Computed values

When NiCu2 (P-3m1) is calculated with RPA@r²SCAN, the formation energy is 0.01 eV per atom.